Ti4VNi3 [P4/mmm] by DFT-r2SCAN -> shortest Ti–Ni distance 2.59 Å, shortest Ti–V distance 2.70 Å
Y3Co8Ga [R3m] by DFT-r2SCAN -> closest Co–Co contact distance 2.44 Å, shortest Co–Ga distance 2.77 Å, shortest Y–Co distance 2.79 Å
Mg8Ir2Bi3 [Cmmm] by DFT-r2SCAN -> shortest Mg–Ir distance 2.67 Å, closest Mg–Mg contact distance 2.70 Å, shortest Mg–Bi distance 2.92 Å
Pr2NiGa12 [P4/nbm] by DFT-r2SCAN -> closest Ga–Ga contact distance 2.45 Å, shortest Ni–Ga distance 2.48 Å, shortest Pr–Ga distance 3.16 Å